We ran r2SCAN on Ag4SbS4 [Cmcm] and found that its reflectance (450 nm) is 30 %, its reflectance (550 nm) is 26 %, its reflectance (633 nm) is 23 % and its reflectance (650 nm) is 23 %. We ran r²SCAN+rVV10 on C2H8NCl [P21/m] and found that its elastic constant (C44) is 9.1 GPa, its elastic constant (C55) is 10.1 GPa, its elastic constant (C66) is 6.2 GPa, its elastic constant (C15) is 0.4 GPa, its elastic constant (C25) is 0.1 GPa and its elastic constant (C35) is 0.6 GPa. When Ca3Ga3Al2 [Cmcm] is calculated with r2SCAN, the shear modulus is 37.9 GPa, the Young's modulus is 91.6 GPa, the Poisson ratio is 0.21, the density is 3.51 g/cm³, the hydrostatic bulk modulus is 52.4 GPa and the universal anisotropy index is 0.22. We ran r²SCAN+U on SrV(PO4)2 [C2/m] and found that its electrons per atom (filled shells, V 3d) is 2.9, its band centre from the valence band top (filled shells, V 3d) is -3.42 eV, its electrons per atom (filled shells, P 3p) is 1.0, its band centre from the valence band top (filled shells, P 3p) is -5.65 eV, its electrons per atom (filled shells, O 2p) is 5.0 and its band centre from the valence band top (filled shells, O 2p) is -3.45 eV. We ran r2SCAN on YBiHgO4 [C2/m] and found that its energy above hull is 39 meV/atom, its cohesive energy is 4.54 eV/atom, its density is 8.48 g/cm³ and its formation energy with spin-orbit coupling is -1.869 eV/atom. We ran r²SCAN+U on AgCuMnF6 [P42nm] and found that its net moment is 0.33 μB per atom. When Au4In3Sn3 [P3m1] is calculated with r2SCAN, the permittivity at 633 nm (ε1) is -26 and the permittivity at 633 nm (ε2) is 26. When CuHP2O6 [C2/c] is calculated with r²SCAN+rVV10, the electron mass (along a) is 0.54 m_e, the electron mass (along b) is 1.0 m_e and the electron mass (normal to the ab plane) is 1.2 m_e. We ran r²SCAN+U on CoCO3 [Cmcm] and found that its net moment is 0.00 μB per atom. We ran r2SCAN on HfPdZnIn [F-43m] and found that its plasma frequency is 5.31 eV, its rms Fermi velocity is 7.71 ×10⁵ m/s and its resistivity times mean free path is 13.6 ×10⁻¹⁶ Ω m². We ran r2SCAN on Y5CuZn4 [P4/mmm] and found that its mean interband ε2 from 800 to 2500 nm is 19. We ran r²SCAN+rVV10 shifted to the HSE06 gap on C8H12CdCl2N6O6 [P-1] and found that its refractive index at 589 nm (at 31° from a) is 1.58, its refractive index at 589 nm (at 30° from b) is 1.78 and its refractive index at 589 nm (at 32° from c) is 1.92. We ran r2SCAN on CsPaN2 [R-3m] and found that its nearest neighbours (Pa–N) is 2.33 Å and its nearest neighbours (Cs–N) is 3.28 Å. We ran r²SCAN+rVV10 on La2OTe2 [Ibam] and found that its shear modulus is 25.5 GPa, its Young's modulus is 67.6 GPa, its Poisson ratio is 0.32, its density is 6.50 g/cm³, its hydrostatic bulk modulus is 63.0 GPa and its universal anisotropy index is 0.86. We ran r2SCAN on CaSeF6 [R-3] and found that its mean electron mass is 2.40 electron masses. When Ca4PtGa [C2/c] is calculated with r2SCAN, the mean Bader basin volume (Ca) is 18.6 Å³, the mean Bader basin volume (Pt) is 43.4 Å³ and the mean Bader basin volume (Ga) is 60.3 Å³. When Zn2InGaO5 [P63/mmc] is calculated with r2SCAN, the mean Bader basin volume (Zn) is 10.4 Å³, the mean Bader basin volume (In) is 11.8 Å³, the mean Bader basin volume (Ga) is 7.9 Å³ and the mean Bader basin volume (O) is 13.0 Å³. We ran r2SCAN on Ti6TaBi [Amm2] and found that its quadrupole coupling size (Bi) is 80.9 MHz and its highest NQR line (Bi) is 12.6 MHz. We ran r²SCAN+rVV10 on Rb3Ca2US6 [C2/m] and found that its distance to the next valence band of its spin is 0.64 eV and its distance to the valence top of the other spin is 0.69 eV. We ran r2SCAN on 99Ru Mössbauer spectroscopy of Zr2RuGa8 [P4/mmm] and found that its isomer shift against Ru metal (Ru) is -0.38 mm/s, its quadrupole coupling (Ru) is 0.14 mm/s, its field gradient Vzz (Ru) is 1.85 ×10²¹ V/m² and its field gradient's asymmetry (Ru) is 0.00. When Na3Ca2TaO6 [Fddd] is calculated with r2SCAN, the electrons per atom (filled shells, Ta 5d) is 2.4, the band centre from the valence band top (filled shells, Ta 5d) is -2.85 eV, the electrons per atom (filled shells, O 2p) is 5.2 and the band centre from the valence band top (filled shells, O 2p) is -1.38 eV. We ran r2SCAN on YRu2SiP [I4mm] and found that its permittivity at 633 nm (ε1) is 5.6 and its permittivity at 633 nm (ε2) is 12. When BaGdAgSe2S [Cmcm] is calculated with HSE06, the calculated band gap is 2.15 eV. When Fe6IrGe [R-3m] is calculated with r2SCAN, the wavelength (dip in reflectance) is 400 nm and the reflectance (dip in reflectance) is 46 %.